First-principles data

Q: What does r²SCAN+rVV10 give for triclinic C$_{12}$H$_{9}$BrClN$_{3}$O$_{4}$ (P-1, no. 2)?
A: The heat of formation is -0.20 eV per atom.

Task: estimate the DFT (r2SCAN) result for orthorhombic Ca$_{3}$Zn$_{9}$Ga$_{2}$ (Immm, no. 71).
Answer: heat of formation -0.29 eV per atom

Task: estimate the r²SCAN+rVV10 result for monoclinic BaAgSnTe$_{3}$ (P2$_{1}$/m, no. 11).
Answer: heat of formation -0.79 eV per atom

Q: What does r²SCAN+rVV10 give for rhombohedral Rb$_{4}$LiPa$_{3}$Te$_{8}$ (R-3m, no. 166)?
A: The heat of formation is -1.19 eV per atom.

Task: estimate the DFT (r2SCAN) result for orthorhombic BaZn$_{2}$Al$_{5}$ (Immm, no. 71).
Answer: heat of formation -0.17 eV per atom

Task: estimate the r²SCAN+rVV10 result for BiI2Cl (C2/m).
Answer: heat of formation -0.73 eV per atom

Q: What does DFT (r2SCAN) give for V2Ni3Si (R-3m)?
A: The heat of formation is -0.43 eV per atom.

Task: estimate the r²SCAN+rVV10 result for triclinic C$_{26}$H$_{38}$N$_{4}$O$_{8}$P$_{2}$ (P-1, no. 2).
Answer: heat of formation -0.39 eV per atom

Q: What does DFT (r2SCAN) give for C14 Laves phase TiFe$_{2}$ (P6$_{3}$/mmc, no. 194)?
A: The heat of formation is -0.21 eV per atom.
Experimentally, it has a formation enthalpy of -87.446 kJ/mol, or -0.30211 eV/atom (298 K).

Task: estimate the DFT (r2SCAN) result for tetragonal VMoRh$_{6}$ (P4/mmm, no. 123).
Answer: heat of formation -0.31 eV per atom

Q: What does DFT (r2SCAN) give for orthorhombic Sc$_{6}$RuIn$_{5}$ (Cmmm, no. 65)?
A: The heat of formation is -0.54 eV per atom.

Q: What does DFT (r2SCAN) give for orthorhombic BaYCuSi$_{3}$ (Fmmm, no. 69)?
A: The heat of formation is -0.54 eV per atom.

Task: estimate the DFT (r2SCAN) result for MgCu7 (Fm-3m).
Answer: heat of formation 0.01 eV per atom

Q: What does r²SCAN+rVV10 give for triclinic C$_{16}$H$_{18}$N$_{2}$O$_{9}$ (P1, no. 1)?
A: The heat of formation is -0.52 eV per atom.

Task: estimate the r²SCAN+rVV10 result for monoclinic NaGeCl$_{3}$ (P2$_{1}$/c, no. 14).
Answer: heat of formation -1.41 eV per atom

Task: estimate the r²SCAN+U+rVV10 result for Na3MnIn3Br8 (R-3m).
Answer: heat of formation -1.22 eV per atom

Task: estimate the DFT (r2SCAN) result for monoclinic Y$_{6}$RhPd$_{2}$ (P2$_{1}$/c, no. 14).
Answer: heat of formation -0.59 eV per atom

Q: What does DFT (r2SCAN) give for monoclinic SrAu$_{3}$Ge$_{2}$ (C2/m, no. 12)?
A: The heat of formation is -0.40 eV per atom.

Q: What does DFT (r2SCAN) give for tetragonal Pd$_{2}$AgTl (P4/mmm, no. 123)?
A: The heat of formation is -0.20 eV per atom.

Task: estimate the r²SCAN+U result for orthorhombic Cs$_{2}$Li$_{3}$FeO$_{4}$ (Ibam, no. 72).
Answer: heat of formation -1.83 eV per atom

Q: What does DFT (r2SCAN) give for hexagonal MgHfIn (P6$_{3}$/mmc, no. 194)?
A: The heat of formation is -0.16 eV per atom.

Q: What does r²SCAN+rVV10 give for C10H12CuN4O6S2 (P-1)?
A: The heat of formation is -0.40 eV per atom.

Q: What does DFT (r2SCAN) give for monoclinic KCeVO$_{5}$ (C2/c, no. 15)?
A: The heat of formation is -2.94 eV per atom.

Task: estimate the r²SCAN+U+rVV10 result for monoclinic NaLiFeCl$_{5}$ (C2/c, no. 15).
Answer: heat of formation -1.50 eV per atom